First-principles data

1. InBiSb2O6 (Pc): r2SCAN mean interatomic distance between indium and its 5 nearest neighbouring atoms 2.132 Å
2. La₂Ag₄ZnIn₃ (Amm2): PBEsol mean interatomic distance between indium and its 5 nearest neighbouring atoms 2.724 Å